gas-phase dissociative ionization e⁻ + BMe3(NHMe2) → BMe2(NHMe2)⁺ + CH3 + 2 e⁻; r2SCAN-D4//ωB97X-D3(BJ) (remark: not checked against measurements); thermochemical onset at 0 K 8.09 eV